Task: estimate the HSE06 result for Mg2Cd2BeSe5 [Imm2].
Answer: lowest optical-branch frequency at the BZ center (negative for an imaginary mode) 41.22 1/cm

Q: What does HISS give for NaBiF6 [P312]?
A: The calculated minimum direct energy gap is 6.883 eV.